First-principles data

[PBEsol+DMFT] NbP2 (space group C2/m): largest lasting moment of a d shell in the paramagnet = 0.048 μB, largest instantaneous moment of a d shell = 1.695 μB, mass enhancement of the quasiparticles = 1.045